amorphous HfO2 with 6.7 OH per nm², reaction [C2H5O]* + Hf(MeCp)2Me(OMe) → Me* + [C2H5O]Hf(MeCp)2(OMe) (Hf(MeCp)2Me(OMe) = methoxo(methyl)bis(methylcyclopentadienyl)hafnium) at a full inhibitor layer of ethanol (bound by EtOH + OH* → C2H5O* + H2O; 5.9 per nm²), 1.19 nm² cell, gas at 10 Pa / transition-state theory on ωB97M-V//r2SCAN+rVV10 (remark: not checked against measurements; a higher saddle may lie on the way; one patch of a glass that a learned potential made; with estimated vibrations) / log10 of the net rate per site in s⁻¹ at 150 °C, ignoring competing reactions -35.0 / log10 of the net rate per site in s⁻¹ at 250 °C, ignoring competing reactions -29.1 / log10 of the net rate per site in s⁻¹ at 350 °C, ignoring competing reactions -25.1
bare Ru(0001) surface, reaction [C2H5O]* + RuCp2 → C5H5* + [C2H5O]Ru(C5H5) (RuCp2 = bis(cyclopentadienyl)ruthenium) at a full inhibitor layer of ethanol (bound by EtOH → C2H5O* + ½ H2; 5.7 per nm²), 10 Pa gas pressure, 1.57 nm² cell / transition-state theory on optB88-vdW//r2SCAN+rVV10 (remark: not checked against measurements; a lower path may exist; from a constrained structure, not a true saddle; with estimated vibrations) / log10 of the rate constant from the adsorbed state in s⁻¹ at 250 °C -20.7
bare Cu(100) surface, reaction Ru(tmm)(CO)3 → C7H5O3Ru* + H* (by C-H scission; Ru(tmm)(CO)3 = tricarbonyl(trimethylenemethane)ruthenium), simulation cell cross-section 1.01 nm² / RPBE//r2SCAN+rVV10 (remark: not checked against measurements) / ΔE_r for forming the adsorbed products from the non-interacting reactants 1.97 eV
amorphous Si3N4 with 4.3 NH2 and 4.3 NH per nm², H2O adsorbed on a full inhibitor layer of butyltrihydroxysilane (bound by Si(nBu)(OH)3 + NH2* → SiC4H11O3* + NH3; 3.4 per nm²), 1.16 nm² cell / HSE06-D3(BJ)//r2SCAN+rVV10 (remark: r2SCAN+rVV10 missed its lab check on layers' densities and losses; one patch of a glass that a learned potential made; the slab has a lower form) / ΔE_ads for the molecularly adsorbed state (negative = stable) -0.47 eV
clean TiN(100) surface, reaction Mo(CO)6 → Mo(CO)5* + CO* at a full inhibitor layer of iodoethane (bound by EtI → C2H5* + I*; 1.7 per nm²), 10 Pa gas pressure, 1.78 nm² cell / transition-state theory on r2SCAN+rVV10 (remark: not checked against measurements; its electronic state is in doubt; the inhibitors move aside, over an unknown barrier; the product can fall back, so it assumes a further step that takes 1 s; with estimated vibrations) / log10 of the net rate per site in s⁻¹ at 150 °C, ignoring competing reactions -3.1 / log10 of the net rate per site in s⁻¹ at 250 °C, ignoring competing reactions -4.0 / log10 of the net rate per site in s⁻¹ at 350 °C, ignoring competing reactions -5.8
methylated a-SiO2 (SiOCH model) with 2.8 Si-CH3 and 1.4 OH per nm², reaction C10H23Si* + H2 → C10H24Si + H* at a full inhibitor layer of (dimethylamino)dimethyl(octyl)silane (bound by SiMe2(nOct)(NMe2) + H* → SiC10H23* + C2H7N; 0.7 per nm²), 10 Pa gas pressure, 1.45 nm² cell / transition-state theory on HSE06-D3(BJ)//r2SCAN+rVV10 (remark: r2SCAN+rVV10 missed its lab check on layers' densities and losses; one patch of a glass that a learned potential made; the slab may have a lower form) / Arrhenius-form activation energy for release of the gaseous product from the surface at 250 °C 0.94 eV / log10(k_des/s⁻¹) of the gaseous product at 250 °C 9.4
bare W(110) surface, reaction [C4H10O3Si]H* + HfCp(NMe2)3 → [C4H10O3Si]Hf(C5H5)(NMe2)2* + HNMe2 (HfCp(NMe2)3 = (cyclopentadienyl)tris(dimethylamido)hafnium) at a full inhibitor layer of butyltrihydroxysilane (bound by Si(nBu)(OH)3 → SiC4H11O3* + ½ H2; 5.4 per nm²), less one molecule per cell,, 10 Pa gas pressure, 1.48 nm² cell / transition-state theory on optB88-vdW//r2SCAN+rVV10 (remark: not checked against measurements; an unconfirmed saddle; the reference layer relaxed to a lower form; with estimated vibrations) / k_B T² d ln k/dT for the reaction from the adsorbed state at 250 °C 1.32 eV / log10 of the rate constant from the adsorbed state in s⁻¹ at 250 °C -4.5 / log10 of the probability of reaction per gas-surface collision at 250 °C -15.3
amorphous MoO3 with 4.1 OH per nm² (a model of molybdenum's native oxide), reaction Mo(C6H6)2 → Mo(C6H6)* + C6H6, 1.46 nm² cell / optB88-vdW//r2SCAN+rVV10 (remark: r2SCAN+rVV10 missed its lab check on barriers; a higher saddle may lie on the way; a lower path may exist; a structure isn't fully relaxed; from a constrained structure, not a true saddle; its electronic state is in doubt; one patch of a glass that a learned potential made; other bonds change too; the path was followed in a higher electronic state) / E_TS − E(separated reactants) -1.41 eV
fluorine-functionalized amorphous Al2O3 at a coverage of 7.2 F/nm², reaction Ru(dmbd)(CO)3 → Ru(dmbd)(CO)2* + CO (Ru(dmbd)(CO)3 = tricarbonyl(2,3-dimethylbutadiene)ruthenium), simulation cell cross-section 1.11 nm² / r2SCAN+rVV10 (remark: this method missed its lab check on barriers; one patch of a glass that a learned potential made; the slab has a lower form) / surface reaction barrier starting from the adsorbed state 1.52 eV / E_TS − E(separated reactants) 0.29 eV
4H-SiC(0001):H (one Si–H bond per topmost Si), reaction Si-H* + Hf(NEtMe)4 → Si-Hf(NEtMe)3* + HNEtMe (Hf(NEtMe)4 = tetrakis(ethylmethylamido)hafnium), simulation cell cross-section 1.56 nm² / rev-vdW-DF2//r2SCAN+rVV10 (remark: r2SCAN+rVV10 missed its lab check on barriers; a lower path may exist; on the hexagonally stacked one of this polytype's two terraces; the saddle may be that of another motion) / surface reaction barrier starting from the adsorbed state 1.66 eV / E_TS − E(separated reactants) 1.03 eV
bare Mo(110), tris(tert-butoxy)(hydroxy)silane adsorbed on a full inhibitor layer of butanethiol (bound by BuSH → C4H9S* + ½ H2; 5.9 per nm²), less one molecule per cell,, 1.54 nm² cell / r2SCAN+rVV10 (remark: not checked against measurements) / ΔE_ads for the molecularly adsorbed state (negative = stable) -0.77 eV
dimerized (100) face of Si0.5Ge0.5 (2×1 reconstruction, every dimer atom singly H-terminated), reaction Ge-H* + RuCp2 → Ge-Ru(C5H5)* + CpH (RuCp2 = bis(cyclopentadienyl)ruthenium), simulation cell cross-section 1.22 nm² / HSE06-D3(BJ)//r2SCAN+rVV10 (remark: r2SCAN+rVV10 missed its lab check on barriers; one random arrangement of the alloy) / surface reaction barrier starting from the adsorbed state 2.01 eV / E_TS − E(separated reactants) 1.30 eV